First-principles data

Formula; Symmetry; Case; Method; Result
Sn2PbSiO8; C2/m; on the lattice of Sn2GeSiO8; HSE06; calculated bandgap 3.19 eV
Hf2MoPd; P4/mmm; -; RPA@r2SCAN; ΔEf -0.44 eV/atom
LiHfRhPb; F-43m; -; SCAN; volume per atom 16.7 Å3/atom
Cu2B2SSe3; #5; -; PBEsol; ΔEf -0.20 eV/atom
ZnSnS2; #12; -; PBEsol; ΔEf -0.45 eV/atom
Lu2IClBr4; P1; on the lattice of In2IClBr4; TASK; calculated Eg^dir 4.805 eV
VW; Pm-3m; -; PBEsol; room-temperature resistivity 6.3 uOhm cm
GaAl3AsSb3; #160; uniaxially strained by +3% along [1-100]; PBEsol0; calculated Eg^dir 1.241 eV
Sr4GeTeI2; #10; uniaxial ε_[100] = +3%, ε⊥ = 0; r2SCAN; "strain-induced change in total energy 4.865 meV/atom; stress along the uniaxial loading direction (positive for tension) 1.305 GPa"
ZnHgSe2; #156; -; PBEsol; compression modulus 56 GPa
Ca6TiO8; #225; -; RS-DDH; calculated bandgap 6.20 eV
Au3Pd2In; #187; -; r2SCAN; average DOS within approximately ±0.2 eV of the Fermi level 0.372 states/eV per atom
TaW2Ti; Pm; -; PBEsol; calculated bandgap 0.00 eV
FeAu2Cu; #123; -; r2SCAN; lowest zone-center optical phonon frequency (negative if imaginary) 65.81 cm^-1
Ti4W3Al; #47; -; MACE-MPA-0 (machine-learned potential); compression modulus 149 GPa
TiZn5; #65; in the unit cell of HfZn5; HSE06; calculated bandgap 0.00 eV